Simulation summary

With DFT-r2SCAN, we obtain for hexagonal LiF2H in P63/mmc, no. 194 a lattice parameter along the a axis of 2.937 Å and a lattice parameter c of 8.745 Å.
With DFT-r2SCAN, we obtain for Y4Sb3Bi in Pm-3m a lattice parameter along the a axis of 6.239 Å, a ρ of 6.360 g/cc, an average nearest-neighbour interatomic distance of 3.119 Å and a mean interatomic distance between antimony and its 6 nearest neighbouring atoms of 3.119 Å.
Calculations on monoclinic Ba2TiSe4 in P21/m, no. 11 with DFT-r2SCAN yield a lattice parameter along the a axis of 7.187 Å, a b of 7.103 Å and a lattice parameter c of 9.255 Å.
Calculations on a Si dopant on an As site (Si_As) in tetragonal CsMg4P2As in P4/mmm, no. 123 (substitution level 1/4) with DFT-r2SCAN yield a lattice parameter along the a axis of 4.408 Å, a lattice parameter c of 10.66 Å, an average nearest-neighbor distance at the 8-coordinate dopant site of 2.748 Å and a change in cell volume per atom of 0.018 %.